Simulation summary

- S1 Si1 Ti1 [I4/mmm, #139]: PBEsol logarithmic mean energy of the phonons that couple 30.1 meV, product of λ and the phonons' mean square energy 284 meV²
- Ge3 Li2 Mg1 [I4_1/amd, #141]: r2SCAN net magnetic moment 0.00 μB/atom
- Bi1 Li1 Se2 [I4_1/amd, #141]: r2SCAN+rVV10 density 6.45 g/cm³, energy above competing phases 27 meV/atom, cohesive energy 3.19 eV/atom
- F5 Li5 O1 V1 [P4/mmm, #123]: HSE06 calculated band gap 3.13 eV
- Cs2 Mo1 N4 Ti1 [F-43m, #216]: LDA density 4.96 g/cm³
- 2H-gallium(II) sulfide: r2SCAN+D4 formation energy -0.78 eV/atom; vs observed: formation enthalpy = -209.2 kJ/mol (298 K)
- H7 La1 Sr2 [Immm, #71]: r2SCAN+rVV10 hole mass in the heaviest direction 0.56 mₑ, holes' distance to the next band at their edge 1.54 eV, electrons' least distance to the next band, among the states near their edge 1.58 eV, holes' least distance to the next band, among the states near their edge 1.10 eV
- Bi1 In3 Li1 [I4mm, #107]: r2SCAN+rVV10 formation energy -0.12 eV/atom
- Al1 Ga3 Pt4 [R3, #146]: r2SCAN net magnetic moment 0.00 μB/atom
- Ta3MoC4 [Pm-3m]: r2SCAN density 13.04 g/cm³, energy above competing phases 85 meV/atom, cohesive energy 7.96 eV/atom, states at Fermi level 0.40 per eV per atom
- Cu1 O1 Rb1 [Cmcm, #63]: r2SCAN electronic permittivity 3.67
- Na1 Rb1 Te1 [P4/nmm, #129]: r2SCAN+rVV10 formation energy -1.21 eV/atom
- In3AlSe4 [R3m]: r2SCAN+rVV10 hole mass in the heaviest direction 1.84 mₑ, holes' distance to the next band at their edge 1.27 eV, electrons' least distance to the next band, among the states near their edge 0.26 eV, holes' least distance to the next band, among the states near their edge 1.17 eV, mean mass of the heavier carrier 0.37 mₑ
- Ba1 K2 Se4 Sn1 [I-42m, #121]: r2SCAN net magnetic moment 0.00 μB/atom
- Ca4 Cd1 Ni1 [F-43m, #216], compare: elements: BEEF-vdW formation energy in BEEF-vdW -0.182 eV per atom, spread of the formation energy over BEEF-vdW's ensemble 0.117 eV per atom
- Cl4 Hg1 Zn1 [I-4, #82]: r2SCAN+D4 volume 26.9 Å³/atom